Calculated properties

Formula & Symmetry & System & Functional & Remark & Result & observed \\
\hline
Co$_5$Ir$_2$ & C2/m & - & r2SCAN & - & ρ 13.25 g/cc; signed distance to the hull of all other phases (positive above) 36 meV/atom; cohesive energy per atom 5.38 eV atom⁻¹; density of states at the Fermi level 0.76 per eV per atom & - \\
Cu$_2$Ni$_3$Se$_8$ & C2/m & - & r²SCAN+rVV10 & - & G-modulus 26 GPa; Young's modulus E 70 GPa & - \\
delafossite AgScO$_2$ & R$\bar{3}$m & - & HSE06 & - & computed E$_g$^dir 4.16 eV & - \\
Y$_2$Ge$_2$O$_7$(132) surface & C2/m & - & r2SCAN & - & surface formation energy 1.2 J m⁻² & - \\
orthorhombic CaVO3 & Pnma & (021) surface & r²SCAN+U+rVV10 & - & surface formation energy 1.3 J m⁻² & - \\
AgBiSCl2 & Cmcm & (021) surface & r²SCAN+rVV10 & - & depth of the conduction band minimum below the vacuum level in semilocal DFT 4.74 eV; ionization potential (semilocal DFT) 6.11 eV & - \\
HfGe & Pnma & interstitial B & r2SCAN & - & binding energy of a single interstitial B atom -1.78 eV; volume occupied by a single inserted B atom 9.8 Å^3; change in total magnetization of the cell upon insertion of one B atom 0.00 Bohr magnetons & - \\
CuHg$_2$AlSe$_4$ & I$\bar{4}$ & Zn interstitial & the study of a defect (r²SCAN, against HSE06's band edges) & - & E$_f$(defect) at E$_F$ = (E$_V$ + E$_C$)/2 for the most favorable chemical potentials 1.10 eV; midgap interstitial formation energy E$_{form}$ relative to the elemental phase -0.08 eV & - \\
Dy$_6$Ni$_2$Sn & Immm & - & r²SCAN+rVV10 & 4f levels left out & computed energy gap 0.0 eV & - \\
CuHg12Cd11O24 & C2/m & (10-1) surface & r2SCAN & - & ionisation energy 5.8 eV & - \\
LaGd7Mo12O48 & Cm & - & r2SCAN & the magnetic order is undecided & maximum magnetic moment on an individual atom 6.86 Bohr magnetons; μ_0M_s 0.07 T; energy gain of the FM state over the most stable alternative spin configuration 0.0 meV per magnetic atom & - \\
Ca$_2$Mg$_{12}$Pt$_7$ & P$\bar{6}$ & - & r2SCAN & - & V/N 19 Å^3/atom & - \\
cubic GaAs(110) surface & - & - & HSE06, as a correction to r²SCAN+rVV10 & - & IP_HSE06 5.31 eV; EA (HSE06) 4.13 eV & ionisation energy = 5.4 eV (single crystal, (110) face, cleaved surface, photoelectric yield spectra), electron affinity = 4.07 eV (single crystal, (110) face, photoelectric threshold minus gap) \\
NaLiS & P4/nmm & - & r2SCAN & - & bulk modulus 38 GPa & - \\
Ti$_5$MoN$_6$ & C2/m & Sn in dilute solid solution & r2SCAN & - & Sn solution enthalpy 3.66 eV; enthalpy of solution of Sn at saturation 3.66 eV; V(cell with one Sn solute) − V(pristine cell) 7.1 Å^3 & - \\
Ta$_2$NbRe & Fm$\bar{3}$m & - & r2SCAN & - & ρ 15.79 g/cc; signed distance to the hull of all other phases (positive above) 26 meV/atom; cohesive energy per atom 7.68 eV atom⁻¹; density of states at the Fermi level 0.76 per eV per atom & - \\